- tetragonal Na4UO5 (I4/m): r2SCAN B0 58 GPa
- Hf3C2As2 (P-3m1): r2SCAN B0 168 GPa
- trigonal Y2O2Se (P-3m1): r2SCAN B0 118 GPa
- monoclinic PdAuBi3 (P21/m): r2SCAN B0 62 GPa
- tetragonal Cu4PSe4I (I-4): r2SCAN B0 65 GPa
- monoclinic MnTa2(P2O7)3 (P21/c): r2SCAN+U B0 38 GPa
- tetragonal CuScTiSe2S2 (P4122): r2SCAN B0 82 GPa
- triclinic MgNiSb2O7 (P-1): r2SCAN+U B0 153 GPa